Compound, System, Functional, Remark, Layer-averaged cation Bader charge (cation layer 1) [e], Layer-averaged cation Bader charge (cation layer 2) [e], Layer-averaged cation Bader charge (cation layer 3) [e], Layer-averaged cation Bader charge (cation layer 4) [e], Layer-averaged cation Bader charge (cation layer 5) [e], Layer-averaged cation Bader charge (cation layer 6) [e]
a shorted capacitor of wurtzite Al0.67Sc0.33N (0001) on Ti-ended TiN(111) and under Al(111), "8 cation planes thick, ordered alloy with zigzag chains of the rarer cation, rock-salt TiN and fcc Al strained to fit the film, abrupt single-domain model, polarized toward the top interface, planes counted from the interface that the polarization points away from", r2SCAN+rVV10, not checked against measurements; the bottom electrode is strained by up to 5.6%, 2.14, 2.23, 2.23, 2.23, 2.23, 2.23